According to HSE06+D3, AlClBrI (P21/m) has a mass per unit volume of 2.755 g cm⁻³, a mean NN distance of 2.207 angstrom, a lattice constant a of 6.947 angstrom, a unit-cell parameter b of 7.247 angstrom, a lattice parameter c of 7.349 angstrom and a conventional-cell β of 118.7 deg.